DFT results

formula & space group & system & functional & remark & calculated E$_{gap}$ [eV] & measured \\
\hline
ScBN$_2$ & P3m1, #156 & lattice parameters set to InBN$_2$ values & PBEsol & - & 1.66 & - \\
TaN & I41md & - & PBE & - & 0.59 & TaN (ε, hexagonal B35): band gap 0 eV (a metal, no gap) \\
ordered In$_{0.8}$Al$_{0.2}$As & I$\bar{4}$m2, #119 & - & PBE & doubtful: so small a gap may close between the k-points & 0.07 & - \\
SbAgSn$_2$Al$_2$ & P$\bar{6}$m2, #187 & external pressure of 3 GPa & LDA & - & 0.00 & - \\
PdNi$_3$Si$_4$ & Pm, #6 & - & LDA & - & 0.00 & - \\
ordered CuGaS$_{0.5}$Se$_{1.5}$ & C2, #5 & - & RPBE & - & 0.23 & CuGaS0.5Se1.5 (alloy, I-42d): optical gap 1.67 eV (absorption) \\
rutile VO$_2$ & - & ferromagnetic (001) planes stacked antiferromagnetically & r2SCAN & - & 0.00 & VO2 (P21/c): optical gap 0.6 eV (threshold of d-d transitions, optical absorption) \\
Ca$_2$Zn$_3$Si & R$\bar{3}$m, #166 & lattice parameters set to Ca$_2$Hg$_3$Si values & PBE & - & 0.00 & - \\